First-principles data

substrate-free film of 7 cation layers cut parallel to (0001) from a wurtzite-type GaN crystal (P63mc), 2×2 supercell, 3 × (OH⁻ on the +P face, H⁺ on the −P face), 1 Y_Ga per 35 Å² cell in the outermost +P cation layer
functional: LDA on r2SCAN+rVV10 geometries
remark: the same calculation in r2SCAN+rVV10 missed its lab check
energy change on moving Y from the middle of the film to this layer (negative if favorable): -3.353 eV per Y

SiBCN (amorphous, 8 at% H, model formula Si₂₈B₂₄N₅₄C₈H₁₀), reaction B-N + CH3OH → B-OCH3 + H-N of one molecule with one B-N bond, at one 1.51 Å bond picked as typical, with the attacked B bonded to 2 N and 1 C, and the leaving N to 1 B and 2 Si at angles of 124° and 140° to the bond, in the product
functional: r2SCAN+rVV10
remark: the glass is a bond-switching model; the attacked bond doesn't fully break
B–N distance (attacked atom to leaving atom): 1.73 angstrom
B(attacked)–O(molecule) distance: 1.48 angstrom
separation of the migrating hydrogen from the molecule-derived oxygen: 2.70 angstrom
leaving N–transferred H separation: 1.03 angstrom

reaction Co(acac)2* → Co(acac)* + acac* on Co/Si-terminated CoSi2(110), acac: acetylacetonate
functional: harmonic transition-state theory on optB88-vdW//rev-vdW-DF2
remark: the same calculation in rev-vdW-DF2 missed its lab check on barriers
200 °C forward rate constant, log10(k/s⁻¹): 4.0
300 °C forward rate constant, log10(k/s⁻¹): 5.6
400 °C forward rate constant, log10(k/s⁻¹): 6.8
lg(k_rev/s⁻¹) at 300 °C, site-normalised, unit coverages: -6.1
log10 of the probability of reaction per surface impingement from the gas at 300 °C: 0.0

reaction of the OH⁻ anion with GeH(SiH₃)F–SiH₃ (model compound for SiGe) that cleaves the Ge–Si linkage in water, associative pathway, 3 additional explicit waters, etchant concentration 1 mol/L
functional: ωB97M-V/SMD//B3LYP-D4
remark: this method missed its lab check
Gibbs energy of the Ge–Si cleavage transition state (TS2) at 25 °C measured from the reactants at infinite separation: 100.0 kJ mol⁻¹

substitutional Zn on an Hf site near the amorphous HfO₂/amorphous InGa₃Zn₂O₈ interface, interface 2, depth 0.9 Å into a-HfO₂, 6 oxygen neighbors
functional: DFT-HSE06
remark: one site in one model
net spin polarization N↑ − N↓ in charge state +2: 0.00 μ_B
shortest bond distance from the Zn atom, to a neighbouring O, charge state +2: 1.862 angstrom
IAO charge of the Zn atom, charge state +2: 1.52 e

CH₃CH(CH₃)OH(ads) → CH₃CH(CH₃)O(ads) + H(ads) on chd-precovered (1.9 nm⁻²) Ru(0001), 1.59 nm² cell, chd: 1,3-cyclohexadiene
functional: harmonic transition-state theory on RPBE//rev-vdW-DF2
remark: any barrier to entering the layer is left out; may be too fast, as any rise to the separated fragments isn't counted
log10(sr) at 300 °C, with sr the reactive sticking coefficient without blocking by the layer: -11.0

hydroxylated wurtzite ZnO(10-10), with 3.0 terminal OH, 3.0 bridging OH and 3.0 H2O per nm², etch step *Zn + *OH + HF(g) + HF(g) → *Zn-F + HF(g) + H2O(g) (HF turning OH into H2O, with a second HF as the proton's relay), 1.34 nm² cell
functional: r2SCAN+rVV10
vibrational zero-point term in the energy of co-adsorption of both unreacted molecules: 0.17 eV
ΔZPE of reaction (isolated reactants to isolated products): 0.01 eV

amorphous In-Zn oxide (In:Zn = 1:2), Zn atom (neighbours O at 1.95, 1.95 and 2.01 Å; H at 1.60 Å; nearest metal Zn at 2.67 Å; 1.6 Å from the defect) at an O vacancy holding one H (charge -1; as H on metal; the missing O was bonded to 4 Zn; nearest metals Zn at 1.7 Å, Zn at 1.7 Å, Zn at 1.9 Å, Zn at 2.3 Å and Zn at 3.2 Å)
functional: DFT-r2SCAN
remark: such values missed their lab check; a learned potential made the glass; it may ionize in a larger cell; metals trap two of the electrons, and in HSE06 such forms are almost never as stable as charge +1; the sign means little, as η is near 1
zinc-67 quadrupolar coupling C_Q: 18.1 MHz
EFG tensor asymmetry: 0.89

α-quartz SiO2 (P3221), Ga on Si's site next to Zr on Si's site, charge 0, spin 1/2, about C1 symmetry, nucleus: Si with 4 O at 1.60 to 1.62 Å, 4.84 Å from the atom with the most spin
functional: PBEsol on HSE06 geometries
remark: HSE06, which gave the structure, may spread the hole too far; the isotropic part lacks core polarization
²⁹Si isotropic hyperfine coupling constant: 1.27 MHz
²⁹Si anisotropic HFCC A_aniso (A∥ = A_iso + 2A_aniso): -0.14 MHz

one Cs atom on free-standing monolayer GaS with one S vacancy in the upper face
functional: HSE06+rVV10 on r2SCAN+rVV10 geometries
remark: not checked against measurements
ΔE‡ for downward passage through the sheet, relative to the landing site on the upper face: 5.18 eV
energy barrier for penetration through the sheet from below, measured from the landing site: 5.16 eV

amorphous oxide with a metal composition of In:Ga:Zn = 2:1:3, O atom (neighbours Ga at 1.90 Å (which has 4 O), Zn at 2.04 Å (4 O), Zn at 2.19 Å (4 O), In at 2.21 Å (5 O); 2.19 Å from the defect) at an O vacancy (charge 0; the missing O was bonded to 3 In and 1 Zn; nearest metals In at 2.2 Å, In at 2.3 Å, Zn at 2.4 Å, Zn at 3.2 Å and Zn at 3.2 Å)
functional: r2SCAN ΔSCF
remark: not checked against measurements; a learned potential made the glass; it may ionize in a larger cell; includes a lasting rearrangement of the glass
oxygen 1s core-level binding energy minus its mean value in the film without defects: 0.48 eV

a bilayer of GaSe-type Ga2SSe (S-Ga-Ga-Se from the bottom) on GaS in AbbA AccA stacking, sites lettered from the bottom, anions in capitals, strained to a common lattice
functional: DFT (LDA)
remark: not checked against measurements
E − E(AbbA BaaB): 53.63 meV per unit cell
interlayer distance between facing atomic planes: 3.715 angstrom
electrostatic potential offset between vacuum plateaus (top minus bottom): 210.7 mV

amorphous InGaZnO4 with 6.9 OH per nm², band of the In-O stretch of O bonded to Ga, In and Sn (mixed with the Sn-O stretch of O bonded to Ga, In and Sn; one mode per cell) at the reacting site before the step O-SnMe3* + H2O → O-SnMe2(OH)* + CH4 (earlier: SnMe4 binds at O-H and loses Me as CH4), 1.2 nm² cell
functional: rev-vdW-DF2
remark: not checked against measurements; one small patch, and a learned potential made the glass
out-of-plane IR intensity per cell: 3.0 km/mol

monoclinic ZrO2 (P21/c), Ca on Zr's site next to Si on Zr's site, charge -2
functional: DFT-r2SCAN
remark: such values missed their lab check
initial-state O 1s core-level shift ΔEB with respect to the perfect crystal for the atom at 1.3 Å from the defect centre: -0.33 eV
initial-state O 1s core-level shift ΔEB with respect to the perfect crystal for the atom at 1.4 Å from the defect centre: -0.24 eV
initial-state O 1s core-level shift ΔEB with respect to the perfect crystal for the atom at 2.4 Å from the defect centre: 0.08 eV
initial-state O 1s core-level shift ΔEB with respect to the perfect crystal for the atom at 2.6 Å from the defect centre: -0.48 eV
initial-state O 1s core-level shift ΔEB with respect to the perfect crystal for the atom at 2.7 Å from the defect centre: -0.94 eV
initial-state O 1s BE shift vs. pristine bulk (one atom at 3.0 Å from the defect center, lower-valued of 2 distinct environments there): -0.72 eV

zinc-blende Si₀.₅Ge₀.₅, zinc substitutional on silicon, an ordered alloy, charge -1, spin 1/2, about Cs symmetry, nucleus: Ge with 3 Si at 2.38 to 2.39 Å and 1 Zn at 2.50 Å, with the most spin
functional: r2SCAN on HSE06 geometries
remark: probably depends on the cell's size
spin density integrated over the atom's Voronoi cell: 0.178 electrons

amorphous In-Ga-Zn oxide (In:Ga:Zn = 3:2:1), In atom (bonded to 6 O; 3.94 Å from the defect) at interstitial H (charge +1; as a hydroxyl; nearest metals Ga at 2.4 Å, In at 2.6 Å, Ga at 2.7 Å, Ga at 3.1 Å and Ga at 3.2 Å)
functional: LAK on r2SCAN geometries
remark: such values missed their lab check, which had only other elements; a learned potential made the glass; includes a lasting rearrangement of the glass
C_Q (e²qQ/h) of ¹¹⁵In: -142 MHz

pristine aluminum (111) substrate, Ga atom (in C4H10Ga; bonded to 2 C, and to 3 Al of the surface) of reacted GaEt3 (split into C4H10Ga (on Al) and C2H5 (on Al)), surface coverage 0.91 nm⁻²
functional: PBEsol ΔSCF on r2SCAN+rVV10 geometries
remark: not checked against measurements; other products may be lower
ΔBE Ga 2p3/2 + φ (ref. Ga bonded to 3 C in gaseous GaEt3, φ of the adsorbate-free surface): -2.46 eV

CH₃CH₂I* → CH₂CH₂I* + H* on Ir(111) precovered with 1.9 hfac nm⁻², 1.61 nm² cell, hfac: hexafluoroacetylacetonate
functional: harmonic transition-state theory on r2SCAN+rVV10//rev-vdW-DF2
remark: the same calculation in rev-vdW-DF2 missed its lab check on clean surfaces' barriers; any barrier to entering the layer is left out
log10(sr) at 300 °C, with sr the reactive sticking coefficient without blocking by the layer: 0.0

amorphous In-Ga-Zn oxide (In:Ga:Zn = 1:1:2), O atom (of a hydroxyl; neighbours Zn at 2.08 Å (which has 4 O), Zn at 2.11 Å (4 O), In at 2.13 Å (5 O); H at 0.988 Å; 0.99 Å from the defect) at interstitial H (charge +1; as a hydroxyl; nearest metals Zn at 2.4 Å, Zn at 2.6 Å, Ga at 2.6 Å, In at 2.8 Å and Ga at 2.8 Å)
functional: HSE06 ΔSCF on r2SCAN geometries
remark: a learned potential made the glass; without the cell's charged background, about 0.2 eV higher per unit of positive charge
oxygen 1s core-level binding energy minus its mean value in the film without defects: 1.66 eV

cubic Ni (Fm3̄m), isolated 3 nm thick (111) slab, number of atomic layers: 15, T: 300 K, transport axis: [101̄]
functional: DFT-PBEsol
remark: not checked against measurements
ballistic conductance per unit width: 62.1 G₀/nm
ballistic Landauer conductance per cross-sectional area G/A: 1.61 ×10¹⁵ S/m²
conductance per unit cross section relative to bulk in the ballistic limit: 0.843
relative conductivity σ/σ_bulk (constant-τ approximation, same τ for both): 0.811
majority-spin fraction of the ballistic conductance: 32 %

amorphous oxide with a metal composition of In:Ga:Zn = 3:1:1, In atom (bonded to 5 O at 2.14 to 2.20 Å), defect-free quenched configuration #5
functional: HSE06 on r2SCAN geometries
remark: such values missed their lab check, which had only other elements; a learned potential made the glass
C_Q (e²qQ/h) of ¹¹⁵In: 216 MHz

lithium at the [11̄0] tilt Σ3 (111) symmetric coincidence-site-lattice grain boundary in BCC Mo, solute coverage of one atom per 0.69 nm²
functional: DFT-r2SCAN
remark: this method missed its lab check
minimum segregation energy over all sites, relative to a substitutional site in bulk Mo (negative if bound): -0.58 eV

amorphous In-Zn oxide (In:Zn = 1:5), Zn atom (bonded to 4 O; 2.23 Å from the defect) at interstitial H (charge +1; as a hydroxyl; nearest metals Zn at 2.2 Å, Zn at 2.4 Å, Zn at 2.6 Å, Zn at 2.7 Å and In at 2.8 Å)
functional: HSE06 on r2SCAN geometries
remark: such values missed their lab check; a learned potential made the glass
zinc-67 quadrupolar coupling C_Q: -13.3 MHz

CH₃C(CH₂)CH₂ adsorbate on Al/Cu-terminated θ-phase CuAl₂(101)
functional: rev-vdW-DF2
remark: the surface itself rearranges
minimum adsorbate–surface C–Al distance: 2.02 angstrom
minimum adsorbate–surface C–Cu distance: 2.23 angstrom
longest C-C bond length in the adsorbate: 1.50 angstrom